| formula | space group | case | method | result |
|---|---|---|---|---|
| Cd2Ge2AsP3 | C2 | - | DFT (r2SCAN) | net moment 0.0 μB per atom |
| Os$_2$IrSi$_4$ | I4$_1$/a | - | r2SCAN, with independent particles | film's extinction coefficient k at 365 nm 1.98; film's refractive index n at 365 nm 3.74 |
| In$_3$Ga$_4$AlSe$_{12}$S$_8$ | P1 | - | DFT (r2SCAN) | electronic permittivity by r2SCAN 7.49 |
| MgHfZr | I4mm | start: PBEsol | G0W0@PBEsol | lifetime of electrons at 2 eV by G0W0 from PBEsol 4.6 fs; inelastic mean free path of electrons at 2 eV by G0W0 from PBEsol 1.5 nm; lifetime of holes at 2 eV by G0W0 from PBEsol 3.1 fs; inelastic mean free path of holes at 2 eV by G0W0 from PBEsol 1.1 nm; inelastic mean free path of electrons at 5 eV by G0W0 from PBEsol 0.4 nm |
| Ca$_3$Ta$_2$O$_8$ | I4$_1$/a | (112)-oriented surface | DFT (r2SCAN) | surface energy 1.0 J/m² |
| Mg$_4$GeSe$_5$ | I4/m | - | r2SCAN+rVV10 | volume 21 Å³ per atom |
| In$_4$S$_3$ | Pnnm | temperature: 600, bands: hse06, carriers: holes, doping: 19 | r2SCAN's bands fitted to HSE06's (with spin-orbit coupling) | band gap of the bands used, in HSE06 with spin-orbit coupling 1.03 eV |
| CuMg2ScTe4 | I-42m | - | r2SCAN+rVV10 | bulk modulus 44 GPa |
| Cr$_5$C$_4$N | Amm2 | - | DFT-PBEsol | volume 8 Å³ per atom |
| TiGeO$_4$ | Cmmm | temperature: 300 | DFT (r2SCAN) | lattice thermal conductivity along c at 300 K by the Boltzmann equation in r2SCAN 28.48 W/(m K) |
| Cs$_2$PbSi | P$\bar{4}$2c | - | DFT (r2SCAN) | volume 45 Å³ per atom |
| Ag$_4$Sn | P2$_1$/m | - | r2SCAN+rVV10 | spin polarisation of the current, negative for the minority spin 0.00 %; root-mean-square Fermi velocity 10.28 10⁵ m/s; lowest plasma frequency of any direction 5.49 eV; resistivity times mean free path 13.3 10⁻¹⁶ Ω m²; resistivity times mean free path, along the best axis 10.9 10⁻¹⁶ Ω m²; resistivity times mean free path, along the worst axis 16.9 10⁻¹⁶ Ω m² |